First-principles data

single hydrogen atom on a suspended single-layer 1H-MoS2 membrane with one sulfur atom missing from its upper side / rev-vdW-DF2 on r2SCAN+rVV10 geometries (remark: r2SCAN+rVV10 missed the one such barrier measured; partly strain, at r2SCAN+rVV10's lattice constant) / penetration barrier from the landing site, approaching from above: 2.03 eV / barrier to pass through the sheet from where it lands, from below: 0.71 eV / transition-state energy ETS for penetration (isolated-atom reference): -0.63 eV / through-sheet TS energy relative to ½ H2: 1.80 eV / energy relative to an adatom on the pristine sheet, at the transition state for passing through: 0.16 eV
one lead atom on an unsupported GaS monolayer with one sulfur vacancy on the upper side / r2SCAN+rVV10 (remark: not checked against measurements; assumes that the spin changes freely) / energy barrier for penetration through the sheet from above, measured from the landing site: 3.29 eV / penetration barrier from below, relative to the landing site: 1.96 eV